Simulation summary

We ran HSE06-D3//r2SCAN+rVV10 on SiCl4 on 4H-polytype SiC(000-1) whose top C atoms each carry one H (undissociated, 1.02 molecules/nm²) (remark: not checked against measurements) and found that its E_ads (negative for stable adsorption) is -0.51 eV.

We ran r2SCAN-D4//ωB97X-D3(BJ) on the gas-phase dissociative ionization e⁻ + InMe3(NH3) → InMe3⁺ + NH3 + 2 e⁻ (remark: not checked against measurements) and found that its thermochemical threshold at 0 K is 8.42 eV.

We ran transition-state theory on r2SCAN+rVV10 on the reaction SiH2I2(g) → SiH2I* + I* (dissociative adsorption; the two halves go to neighbouring atoms of two dimers in one row) at whichever two nearby dimer atoms give the lowest path (bare Si and bare Si) on adsorbate-free Si(001)-(2×1) (periodic surface cell, 2.36 nm²) (remark: this method missed its lab check on barriers; a lower path may exist; a state with two lone dangling bonds may have a lower, spin-polarized form) and found that its log k (base 10, s⁻¹) referenced to the adsorbed state, T = 800 °C is 11.6 and its log k (base 10, s⁻¹) referenced to the adsorbed state, T = 1000 °C is 11.7.

When a Zn atom (bonded to 4 O at 1.84 to 2.05 Å) in amorphous In-Ga-Zn oxide (In:Ga:Zn = 1:1:2) (defect-free, quenched sample 4) is calculated with LAK on r2SCAN geometries (remark: such values missed their lab check; a learned potential made the glass), the ⁶⁷Zn quadrupolar coupling constant C_Q is -29.6 MHz.

We ran r2SCAN-D4//ωB97X-D3(BJ) on the electron-induced loss of a singly charged chlorine cation from gas-phase SiClBr2I leaving neutral SiBr2I and 2 free electrons (remark: not checked against measurements) and found that its thermochemical threshold at 0 K is 17.31 eV.

When gaseous Cu(CO) (name: carbonylcopper) is calculated with B2GP-PLYP-D3(BJ)//ωB97X-D3(BJ) (remark: not checked against measurements; a ground state's spin is unsure), the adiabatic electron affinity (optimised anion fragmented but still loosely held together) is 0.67 eV and the VDE (anion optimizes to a loose complex of fragments) is 1.10 eV.

When the aqueous equilibrium [La(H2O)9]³⁺ + Cl⁻ ⇌ [LaCl(H2O)7]²⁺ + 2 H2O is calculated with ωB97M-V/C-PCM//B3LYP-D4 with no outer waters (remark: the same calculation in ωB97M-V/SMD missed its lab check), the common logarithm of the equilibrium binding constant at 25 °C is 3.4.

When silicon dangling bond with two N neighbors and one O neighbor, near the interface between Si(001) and Si2N2O (3.5 Å into the amorphous Si2N2O from interface 1, total charge +1, reaction: among the atoms of Si-H + H on an anion, a step that breaks O-H and forms H-H) is calculated with r²SCAN (remark: one path at one site in one model; a more direct path may be much lower; the H2 is bound to the site; a doubtful saddle; no saddle lies above both ends; not checked against measurements), the forward activation energy is 0.61 eV.